Calculated properties

compound, symmetry, case, method, remark, defect formation energy [eV]
RhZrAs, "P31m, No. 157", "neutral interstitial hydrogen atom (H_i), vs. pure elements, 27 atoms/cell", SCAN+rVV10, doubtful: it includes the strain energy of another functional's geometry, 0.5
AuNiV2, "P4/mmm, No. 123", "neutral antisite vanadium on the gold sublattice, vs. pure elements, 32 atoms/cell", DFT-HSE06, doubtful: it includes the strain energy of another functional's geometry, 0.3
Nb9Ta7, "Pm-3m, No. 221", "neutral tantalum monovacancy (V_Ta) (site 2 of 3), 32-atom simulation cell, Nb-rich chemical potentials", OFR2, doubtful: it includes the strain energy of another functional's geometry, 2.6
Cd7S5Se2, I-4m2, "neutral Se interstitial, 28-atom cell, from the pure elements", r2SCAN+D3(BJ), doubtful: it includes the strain energy of another functional's geometry, 1.6
RuMgCa2O6, "C2/m, No. 12", "neutral ruthenium monovacancy (V_Ru), vs. pure elements, 40 atoms/cell", PET-OMat-S (machine-learned potential), -, 9.4
Ca8Sb5Te, "I-4, No. 82", "neutral antimony monovacancy (V_Sb) (site 1 of 2), vs. pure elements, 28 atoms/cell", TM, doubtful: it includes the strain energy of another functional's geometry, 1.7
Sn2Pb3MgSe6, "P3m1, No. 156", "neutral tin monovacancy (V_Sn) (site 1 of 2), vs. pure elements, 36 atoms/cell", DFT-PBEsol, doubtful, 1.2
Zn7Rh, "Fm-3m, No. 225", "neutral zinc monovacancy (V_Zn) (next to 2 Rh and 10 Zn), 32-atom simulation cell, Rh-rich chemical potentials", MACE-MPA-0 (machine-learned potential), -, 0.4
W2TaS4Se2, "Cm, No. 8", "neutral sulfur monovacancy (V_S) (site 2 of 4), vs. pure elements, 27 atoms/cell", DFT-PBEsol, doubtful: it includes the strain energy of another functional's geometry, 3.3
SnPbSSe, "P21/m, No. 11", "neutral tin monovacancy (V_Sn), vs. pure elements, 32 atoms/cell", r2SCAN+rVV10, doubtful: it includes the strain energy of another functional's geometry, 1.4
Zn6W, "Fm-3m, No. 225", "neutral tungsten monovacancy (V_W), 28-atom simulation cell, Zn-rich chemical potentials", PET-OMat-S (machine-learned potential), -, 2.2
AlAg5, "Pmmn, No. 59", "neutral silver monovacancy (V_Ag) (site 2 of 3), 24-atom simulation cell, Al-rich chemical potentials", optPBE-vdW, doubtful: it includes the strain energy of another functional's geometry, 0.5
Ga4Al2PAs5, Pm, "neutral As vacancy (site 5 of 5), 24-atom cell, from the pure elements", DFT-PBEsol, -, 3.6
Al2Zr6P, "P31m, No. 157", "neutral antisite zirconium on the aluminum sublattice (Zr_Al), vs. pure elements, 54 atoms/cell", DFT-PBEsol, -, 1.4
Ni5Pt5Co2, "C2/m, No. 12", "neutral cobalt monovacancy (V_Co), vs. pure elements, 36 atoms/cell", r2SCAN+rVV10, doubtful: it includes the strain energy of another functional's geometry, 1.6
Zn2Pb3S2Te3, "Cm, No. 8", "neutral tellurium monovacancy (V_Te) (site 2 of 3), vs. pure elements, 30 atoms/cell", vdW-DF-cx, doubtful: it includes the strain energy of another functional's geometry, 1.6